Simulation summary

When V₂Be₃Si (space group P6₃/mmc, No. 194) is calculated with DFT (r2SCAN), the crystal density is 4.30 g cm⁻³, the energy relative to competing phases is -113 meV/atom, the cohesive energy Ec is 4.70 eV atom⁻¹ and the density of states at the Fermi energy is 0.23 per eV per atom. We ran DFT (r2SCAN) on the (001) surface of Ta5N8F (space group C2/m) and found that its specific surface energy is 0.39 J/m^2.